## Sr₂GaSbO₆ in P4/mmm, No. 123, on the lattice of Ba2GaSbO6
r2SCAN meta-GGA results
GH: 82.66 GPa
E_VRH: 199.6 GPa
elastic stiffness c11: 244.6 GPa
elastic stiffness c12: 67.48 GPa
elastic stiffness c13: 63.76 GPa

## CoNi₄Si₁₀ in I4/mmm, No. 139
PET-OMat-S (machine-learned potential) results
GH: 44.44 GPa
E_VRH: 120.9 GPa
elastic stiffness c11: 211.2 GPa
elastic stiffness c12: 98.55 GPa
elastic stiffness c13: 123.4 GPa
elastic stiffness c33: 183.5 GPa